First-principles data

r2SCAN run on amorphous ternary oxide containing indium and zinc in a mole ratio of 1 to 5, Zn atom (bonded to 4 O; 2.84 Å from the defect) at interstitial H (charge -1; as H on metal; nearest metals Zn at 1.6 Å, Zn at 1.7 Å, Zn at 2.7 Å, Zn at 2.8 Å and In at 2.8 Å) (remark: such values missed their lab check; a learned potential made the glass; usually not the lowest form at this charge) finished: ⁶⁷Zn C_Q = -10.8 MHz, asymmetry η_Q of the quadrupole coupling tensor = 0.76
LAK on r2SCAN geometries run on amorphous In-Ga-Zn oxide (In:Ga:Zn = 3:1:2), Zn atom (bonded to 4 O; 3.86 Å from the defect) at an O vacancy holding one H (charge +1; as H on metal; the missing O was bonded to 4 In; nearest metals In at 2.0 Å, In at 2.3 Å, In at 2.4 Å, In at 2.4 Å and In at 3.4 Å) (remark: such values missed their lab check; a learned potential made the glass; the structure isn't a minimum in HSE06; includes a lasting rearrangement of the glass) finished: ⁶⁷Zn C_Q = -26.5 MHz
HSE06 on r2SCAN geometries run on amorphous InGaZnO4 of low density (5.53 g/cm³), Zn atom (bonded to 4 O; 3.84 Å from the defect) at interstitial H (charge -1; as H on metal; nearest metals Ga at 1.7 Å, Zn at 1.8 Å, Zn at 2.1 Å, Zn at 3.3 Å and Ga at 3.7 Å) (remark: such values missed their lab check; a learned potential made the glass; usually not the lowest form at this charge; includes a lasting rearrangement of the glass) finished: ⁶⁷Zn C_Q = -27.8 MHz
r2SCAN run on amorphous indium gallium zinc oxide with an atomic ratio of In:Ga:Zn = 1:1:4, Zn atom (bonded to 4 O; 3.95 Å from the defect) at an O vacancy holding one H (charge -1; as H on metal; the missing O was bonded to 2 Ga and 1 Zn; nearest metals Ga at 1.8 Å, Zn at 1.9 Å, Ga at 2.7 Å, Ga at 3.1 Å and Ga at 3.4 Å) (remark: such values missed their lab check; a learned potential made the glass; it may ionize in a larger cell; metals trap two of the electrons, and in HSE06 such forms are almost never as stable as charge +1; the sign means little, as η is near 1) finished: ⁶⁷Zn C_Q = -12.6 MHz, asymmetry η_Q of the quadrupole coupling tensor = 0.92
r2SCAN run on amorphous indium gallium zinc oxide with an atomic ratio of In:Ga:Zn = 1:3:2, Zn atom (bonded to 4 O and 1 H; to 4 O without the defect; 2.06 Å from the defect) at interstitial H (charge -1; as H on metal; nearest metals Zn at 1.7 Å, Zn at 2.1 Å, Ga at 2.5 Å, In at 3.2 Å and Zn at 3.4 Å) (remark: such values missed their lab check; a learned potential made the glass; usually not the lowest form at this charge) finished: ⁶⁷Zn C_Q = 17.8 MHz, asymmetry η_Q of the quadrupole coupling tensor = 0.81
HSE06 on r2SCAN geometries run on amorphous ternary oxide containing gallium and zinc in a mole ratio of 1 to 2, Zn atom (bonded to 4 O at 1.88 to 2.24 Å), melt-quench model no. 1, without defects (remark: such values missed their lab check; a learned potential made the glass) finished: ⁶⁷Zn C_Q = 31.8 MHz
HSE06 on r2SCAN geometries run on amorphous ternary oxide containing indium and zinc in a mole ratio of 1 to 1, Zn atom (bonded to 4 O; 2.97 Å from the defect) at an O vacancy holding one H (charge -1; as H on metal; the missing O was bonded to 3 In and 1 Zn; nearest metals In at 1.7 Å, In at 2.3 Å, In at 2.5 Å, In at 2.5 Å and Zn at 3.5 Å) (remark: such values missed their lab check; a learned potential made the glass; it may ionize in a larger cell; metals trap two of the electrons, and in HSE06 such forms are almost never as stable as charge +1; the sign means little, as η is near 1) finished: ⁶⁷Zn C_Q = -15.9 MHz
r2SCAN run on amorphous ternary oxide containing gallium and zinc in a mole ratio of 1 to 5, Zn atom (bonded to 4 O; to 3 O without the defect; 3.09 Å from the defect) at interstitial H (charge -1; as a hydroxyl; nearest metals Zn at 2.5 Å, Zn at 2.5 Å, Zn at 2.6 Å, Zn at 2.6 Å and Zn at 3.1 Å) (remark: such values missed their lab check; a learned potential made the glass; metals trap two of the electrons, and in HSE06 such forms are almost never as stable as charge +1; includes a lasting rearrangement of the glass) finished: ⁶⁷Zn C_Q = -18.9 MHz, asymmetry η_Q of the quadrupole coupling tensor = 0.69
LAK on r2SCAN geometries run on amorphous ternary oxide containing indium and zinc in a mole ratio of 1 to 3, Zn atom (bonded to 4 O at 1.95 to 2.01 Å), melt-quench model no. 1, without defects (remark: such values missed their lab check; a learned potential made the glass) finished: ⁶⁷Zn C_Q = 9.9 MHz
LAK on r2SCAN geometries run on amorphous In-Ga-Zn oxide (In:Ga:Zn = 4:2:3), Zn atom (bonded to 4 O; 2.73 Å from the defect) at an O vacancy holding two H (charge 0; as two H on metals; the missing O was bonded to 3 In; nearest metals In at 1.9 Å, In at 2.2 Å, In at 2.3 Å, Zn at 2.9 Å and Zn at 3.2 Å) (remark: such values missed their lab check; a learned potential made the glass) finished: ⁶⁷Zn C_Q = -15.4 MHz
LAK on r2SCAN geometries run on amorphous indium gallium zinc oxide with an atomic ratio of In:Ga:Zn = 1:1:2, Zn atom (bonded to 3 O and 2 H; to 4 O without the defect; 1.91 Å from the defect) at an O vacancy holding two H (charge 0; as two H on metals; the missing O was bonded to 1 In, 1 Ga and 2 Zn; nearest metals In at 1.9 Å, Zn at 2.4 Å, Zn at 2.4 Å, Ga at 2.7 Å and Zn at 3.4 Å) (remark: such values missed their lab check; a learned potential made the glass; includes a lasting rearrangement of the glass) finished: ⁶⁷Zn C_Q = -28.5 MHz
LAK on r2SCAN geometries run on amorphous indium gallium zinc oxide with an atomic ratio of In:Ga:Zn = 2:1:1, Zn atom (neighbours O at 1.87, 1.91, 1.99 and 2.15 Å; nearest metal Ga at 3.10 Å; 1.85 Å from the defect) at an O vacancy (charge +2; the missing O was bonded to 1 In, 1 Ga and 2 Zn; nearest metals Zn at 1.9 Å, Ga at 2.0 Å, In at 2.0 Å, Zn at 2.7 Å and Zn at 3.7 Å) (remark: such values missed their lab check; a learned potential made the glass; includes a lasting rearrangement of the glass; the sign means little, as η is near 1) finished: ⁶⁷Zn C_Q = -24.2 MHz, asymmetry η_Q of the quadrupole coupling tensor = 0.90
r2SCAN run on amorphous In-Zn oxide (In:Zn = 1:2), Zn atom (bonded to 4 O; 2.77 Å from the defect) at interstitial H (charge +1; as a hydroxyl; nearest metals Zn at 2.4 Å, Zn at 2.6 Å, Zn at 2.6 Å, In at 2.7 Å and Zn at 2.8 Å) (remark: such values missed their lab check; a learned potential made the glass) finished: ⁶⁷Zn C_Q = 29.1 MHz, asymmetry η_Q of the quadrupole coupling tensor = 0.29
HSE06 on r2SCAN geometries run on amorphous indium gallium zinc oxide with an atomic ratio of In:Ga:Zn = 2:1:3, Zn atom (bonded to 4 O; 3.50 Å from the defect) (the higher in coupling of 2 such) at interstitial H (charge -1; as H on metal; nearest metals In at 1.8 Å, In at 2.5 Å, In at 2.9 Å, In at 3.2 Å and Zn at 3.3 Å) (remark: such values missed their lab check; a learned potential made the glass; usually not the lowest form at this charge) finished: ⁶⁷Zn C_Q = 34.4 MHz
HSE06 on r2SCAN geometries run on amorphous Ga-Zn oxide (Ga:Zn = 2:1), Zn atom (bonded to 4 O; to 5 O without the defect; 2.58 Å from the defect) at an O vacancy holding one H (charge +1; as H on metal; the missing O was bonded to 2 Ga and 2 Zn; nearest metals Ga at 1.8 Å, Zn at 2.1 Å, Ga at 2.4 Å, Zn at 2.6 Å and Ga at 3.4 Å) (remark: such values missed their lab check; a learned potential made the glass) finished: ⁶⁷Zn C_Q = -31.1 MHz
HSE06 on r2SCAN geometries run on amorphous ternary oxide containing gallium and zinc in a mole ratio of 1 to 1, Zn atom (bonded to 5 O; 2.84 Å from the defect) at interstitial H (charge +1; as a hydroxyl; nearest metals Ga at 2.3 Å, Zn at 2.3 Å, Ga at 2.4 Å, Ga at 2.6 Å and Zn at 2.8 Å) (remark: such values missed their lab check; a learned potential made the glass) finished: ⁶⁷Zn C_Q = 23.0 MHz
r2SCAN with semicore states run on amorphous indium gallium zinc oxide with an atomic ratio of In:Ga:Zn = 4:1:1, Zn atom (bonded to 4 O at 1.97 to 2.05 Å), melt-quench model no. 4, without defects (remark: such values missed their lab check; a learned potential made the glass) finished: ⁶⁷Zn C_Q = -17.0 MHz
HSE06 on r2SCAN geometries run on amorphous indium gallium zinc oxide with an atomic ratio of In:Ga:Zn = 5:1:6, Zn atom (bonded to 5 O at 1.95 to 2.34 Å), melt-quench model no. 1, without defects (remark: such values missed their lab check; a learned potential made the glass) finished: ⁶⁷Zn C_Q = -20.9 MHz
LAK on r2SCAN geometries run on amorphous indium gallium zinc oxide with an atomic ratio of In:Ga:Zn = 1:3:6, Zn atom (bonded to 4 O; 3.19 Å from the defect) at an O vacancy holding one H (charge +1; as H on metal; the missing O was bonded to 1 In and 2 Zn; nearest metals Zn at 1.9 Å, In at 2.1 Å, Zn at 2.4 Å, Zn at 3.0 Å and Zn at 3.0 Å) (remark: such values missed their lab check; a learned potential made the glass) finished: ⁶⁷Zn C_Q = -20.9 MHz
LAK on r2SCAN geometries run on amorphous In-Ga-Zn oxide (In:Ga:Zn = 1:2:1), Zn atom (bonded to 4 O; 2.88 Å from the defect) at interstitial H (charge -1; as a hydroxyl; nearest metals Zn at 2.3 Å, Ga at 2.4 Å, Zn at 2.9 Å, In at 2.9 Å and Ga at 3.0 Å) (remark: such values missed their lab check; a learned potential made the glass; metals trap two of the electrons, and in HSE06 such forms are almost never as stable as charge +1; includes a lasting rearrangement of the glass) finished: ⁶⁷Zn C_Q = 25.7 MHz
r2SCAN run on amorphous indium gallium zinc oxide with an atomic ratio of In:Ga:Zn = 5:1:3, Zn atom (bonded to 3 O; to 4 O without the defect; 1.67 Å from the defect) at an O vacancy (charge 0; the missing O was bonded to 1 Ga and 2 Zn; nearest metals Ga at 1.6 Å, Zn at 1.7 Å, Zn at 1.7 Å, Zn at 3.0 Å and Zn at 3.2 Å) (remark: such values missed their lab check; a learned potential made the glass) finished: ⁶⁷Zn C_Q = -13.6 MHz, asymmetry η_Q of the quadrupole coupling tensor = 0.51